Simulation summary

| compound | space group | theory | result |
|---|---|---|---|
| Cd2PdNpO6 | C2/m | r²SCAN | μ0M 0.084 T |
| Ti4V(PO4)6 | R-3 | r2SCAN+U | number of electrons in occupied 3d states per Ti atom 1.9; VBM-referenced center of mass of the occupied Ti 3d partial DOS -5.82 eV; number of electrons in occupied 3d states per V atom 3.4; VBM-referenced center of mass of the occupied V 3d partial DOS -0.63 eV; number of electrons in occupied 3p states per P atom 1.0; VBM-referenced center of mass of the occupied P 3p partial DOS -7.14 eV |